HSE06 predicts that the oxygen vacancy complexed with nitrogen in the vicinity of the interface of amorphous Al2O3 with bixbyite-type In2O3(001) (located in bixbyite-type In2O3 at a distance of 4.7 Å from interface 1) (remark: one site in one model) has a net spin polarization N↑ − N↓ in charge state +1 of 0.00 μB, a nearest-neighbour distance of the N atom (N–O), q = +1 of 1.556 angstrom and an intrinsic atomic orbital charge, N atom, q = +1 of -0.59 e.